B2GP-PLYP-D3(BJ)//ωB97X-D3(BJ) gives the gas-phase ion-pair formation e⁻ + Mo(O)H → MoO⁺ + H⁻ + e⁻ (remark: not checked against measurements; a ground state's spin is unsure) a thermodynamic threshold (T = 0 K) of 9.81 eV.
transition-state theory on r2SCAN+rVV10 predicts that the reaction O-H* + HfCl4 → O-HfCl3* + HCl at a full inhibitor layer of butanethiol (bound by BuSH + OH* → C4H9S* + H2O; 2.7 per nm²) on a-TiO<sub>2</sub> with an OH site density of 4.1 sites/nm² (in-plane cell area 1.46 nm², pressure of the gas 10 Pa) (remark: not checked against measurements; one patch of a glass that a learned potential made; with estimated vibrations) has an E<sub>A</sub> (Arrhenius) for volatile product desorption at 250 °C of 0.53 eV, a log10 of the pre-exponential of the product desorption step in s⁻¹ at 250 °C of 15.8 and a log10 k in s⁻¹ for the product desorption step at 250 °C of 10.7.
HSE06 at r2SCAN's lattice predicts that the complex formed by hydrogen in an interstitial position and yttrium incorporated on the aluminum sublattice in alpha-aluminium oxide (charge -1, C3 symmetry, local vibrational mode: the highest of 2, an asymmetric Al-H-Y stretch) (remark: rough, as the stretch pulls hard on its neighbours) has a harmonic wavenumber of 2455 cm^-1.
LC-ωPBE-D3(BJ)/SMD//B3LYP-D4 with no outer waters gives the aqueous conversion of [Bi(C6H5N3)(OH)(H2O)6]²⁺ (distorted dodecahedral, singlet, ligand bound by 1 ring N, protonated at ring N) to [Bi(C6H4N3)(H2O)7]²⁺ (dodecahedral, singlet, ligand bound by 1 ring N) (balanced by liquid water; ligand, in any protonation state: benzotriazole) (remark: not checked against measurements) a standard Gibbs energy change at 25 °C of 9.9 kJ mol⁻¹.
HSE06 on r2SCAN geometries predicts that a Zn atom (neighbours O at 1.90, 1.95 and 1.96 Å; nearest metal Ga at 2.88 Å; 1.91 Å from the defect) at an O vacancy (charge +1; the missing O was bonded to 1 Ga and 3 Zn; nearest metals Ga at 1.8 Å, Zn at 1.9 Å, Zn at 2.4 Å, Zn at 2.4 Å and Zn at 3.3 Å) in amorphous In-Ga-Zn oxide (In:Ga:Zn = 2:1:3) (remark: a learned potential made the glass; it may ionize in a larger cell; this form is never the stable one in HSE06) has a site-projected s spin magnetisation (PAW sphere) of 0.032 electrons, an atomic p spin population (PAW sphere) of 0.040 electrons and a d spin density integrated over the atom's PAW sphere of 0.009 electrons.
LC-ωPBE-D3(BJ)/SMD//B3LYP-D4 gives the aqueous-phase water attack that cleaves the Si-C bond of a low-k carbon-doped oxide model (the SiF<sub>3</sub>-CH<sub>3</sub> cluster) (1 further explicit water, in pure water, associative path) (remark: this method missed its lab check; the change with temperature is unreliable; a lower path may exist) a decadic logarithm of the Eyring–Polanyi rate per bond in s⁻¹ at 80 °C in neat water of -15.0 and a decadic logarithm of the Eyring–Polanyi rate per bond in s⁻¹ at 160 °C in neat water of -11.3.
ωB97M-V//ωB97X-D3(BJ) predicts that the gas-phase ligand exchange HfF4 + TiCl4 → HfClF3 + TiCl3F (remark: not checked against measurements) has a reaction enthalpy ΔH<sub>r</sub> (298 K) of -5.6 kJ mol⁻¹, a Gibbs free energy of reaction at 100 °C and 1 bar of -14.4 kJ mol⁻¹, a Gibbs free energy of reaction at 200 °C and 1 bar of -16.8 kJ mol⁻¹, a Gibbs free energy of reaction at 300 °C and 1 bar of -19.1 kJ mol⁻¹ and a Gibbs free energy of reaction at 400 °C and 1 bar of -21.5 kJ mol⁻¹.
LDA gives wurtzite AlN with Ca on 12.5% of the cation sites and Hf on 12.5% of the cation sites (stress-free, one quasi-random Al36Ca6Hf6N48 cell) a clamped static relative permittivity perpendicular to the c axis of 9.62 and a static dielectric constant along c at fixed strain of 12.23.
PBEsol predicts that a supported Ni_3 cluster on a single layer of WSe<sub>2</sub> (lowest total energy among the structures sampled, no cluster-surface reaction) (remark: the same calculation in r2SCAN+rVV10 missed its lab check; an atom lies within the surface; rests on an intact structure that is metastable against reacting with the surface; a cluster changed between flat and heaped in this method; the flat form isn't level) has a single-atom removal energy, referenced to an isolated adatom on the surface of 0.35 eV.
ωB97X-D3(BJ) predicts that the gas-phase insertion GaF3 + SiCl2 → Ga(SiCl2F)F2 has a reaction entropy ΔS<sub>r</sub> (298 K, 1 bar) of -142.4 J/(mol K) and a vibrational zero-point term in Δ<sub>r</sub>H of 7.0 kJ mol⁻¹.
transition-state theory with Eckart tunneling on ωB97M-V//ωB97X-D3(BJ) predicts that the gas-phase oxidative addition RhCl(CO) + CH4 → RhH(CH3)Cl(CO) (remark: this method missed its lab check on rates; needs a change of spin, so may be far slower; may be far slower at low pressure) has a base-10 logarithm of the bimolecular rate constant in cm³ molecule⁻¹ s⁻¹ for the singlet path at 100 °C in the high-pressure limit of -14.7, a base-10 logarithm of the bimolecular rate constant in cm³ molecule⁻¹ s⁻¹ for the singlet path at 200 °C in the high-pressure limit of -14.2, a base-10 logarithm of the bimolecular rate constant in cm³ molecule⁻¹ s⁻¹ for the singlet path at 300 °C in the high-pressure limit of -13.8 and a base-10 logarithm of the bimolecular rate constant in cm³ molecule⁻¹ s⁻¹ for the singlet path at 400 °C in the high-pressure limit of -13.5.
r2SCAN+rVV10 predicts that a rocksalt MgO/BeO (110) superlattice (2:2 cation-layer sequence, relaxed to zero stress, P1, a<sub>pc</sub> ≤ b<sub>pc</sub>) (remark: not checked against measurements; the rock-salt cell is probably only metastable) has a length of lattice vector a of 4.078 Å, a lattice constant b of 4.080 Å, a cell parameter along the c axis of 4.270 Å, a volume per formula unit of 17.69 Å^3 and a max(abs(α − 90°), abs(β − 90°), abs(γ − 90°)) of 4.0 deg.
ωB97M-V/SMD//B3LYP-D4 with no outer waters gives the aqueous conversion of [Sb(C2H6O7P2)(OH)(H2O)] (seesaw, singlet, ligand bound by 2 phosphoryl O, protonated at alcohol O and phosphoryl O ×2) to [Sb(C2H6O7P2)(OH)(H2O)2] (square pyramidal, singlet, ligand bound by 2 phosphoryl O, protonated at alcohol O and phosphoryl O ×2) (balanced by liquid water; ligand, in any protonation state: 1-hydroxyethane-1,1-diphosphonate) (remark: not checked against measurements) a standard Gibbs energy change at 25 °C of 5.6 kJ mol⁻¹.
transition-state theory on RPBE with r2SCAN+rVV10's prefactor predicts that one Cu adatom on strained Ru(0001) (ε<sub>xx</sub> = ε<sub>yy</sub> = +3%) (remark: not checked against measurements) has a hop frequency per pathway in the easiest direction at 25 °C of 2.4e+10 s⁻¹ and a hop frequency per pathway in the easiest direction at 100 °C of 6e+10 s⁻¹.
r2SCAN + one-dimensional multiphonon theory with HSE06 coupling gives a silicon-on-nitrogen antisite in β-trisilicon tetranitride (N site surrounded by 3 Si atoms averaging 1.73 Å away, m<sub>tot</sub>(q = 0) = 1 μB, m<sub>tot</sub>(q = -1) = 0 μB, q = -1 not in its ground-state configuration) (remark: one charge is never the lowest (negative U); depends on where the coupling is taken; such values missed their lab check badly, and real capture can be far faster) a direct nonradiative multiphonon electron capture cross section at T = 300 K, initial charge state 0 of 2.8e-18 cm².
r2SCAN predicts that a Ga atom (bonded to 5 O at 1.86 to 2.15 Å) in a-Ga<sub>2</sub>O<sub>3</sub> (non-defective cell, melt-quench realization 4) (remark: such values missed their lab check; a learned potential made the glass) has a C_Q (e²qQ/h) of ⁷¹Ga of -11.7 MHz and a η<sub>Q</sub> of 0.75.